Simulation summary

[BEEF-vdW] monoclinic MnPt₂Cu₆ (space group C2/m, no. 12), (100) facet, thickness t = 21.0 Å (remark: not the ground state; doubtful: it includes the strain energy of another functional's geometry): surface energy per unit area = 1.5 J/m^2
[GGA-PBEsol] Ca3IrIn3Ge2 (space group P-62m), (10-10) surface, 19.0 Å film: WF = 3.2 eV
[HSE] monoclinic CsRb₂LaF₆ (space group C2/m, no. 12), (010) facet, thickness t = 7.0 Å: calculated direct gap Eg,dir = 6.833 eV
[r²SCAN] tetragonal palladium monoxide (space group P4₂/mmc, no. 131), V_O⁰, 32-atom host supercell: calculated energy gap between occupied and unoccupied states = 0.000 eV